Computed values

We ran r2SCAN on Li3CuTe2 in I-42d, no. 122 and found that its computed bandgap energy is 2.11 eV. We ran r2SCAN+rVV10 on BiAu3O2Br2 in C2/m and found that its net magnetization is 0.00 μB per atom. When CrTiO3 in P-1, no. 2 is calculated with r2SCAN+rVV10, the energy change from FM to the most stable non-FM ordering is -49 meV per magnetic atom. When CaTiIrO6 in P2_1, no. 4 is calculated with r2SCAN+rVV10, the net magnetization is 0.00 μB per atom.